DFT results

compound; system; method; remark; segregation energy at the most stable site, relative to a substitutional site in bulk NiAl (negative = favorable segregation) [eV]
NiAl (CsCl prototype), Σ3 (112)[1-10] symmetric tilt grain boundary, Ag on Ni site; one segregated atom for every 0.80 nm² of boundary; DFT (PBEsol); not checked against measurements; -0.32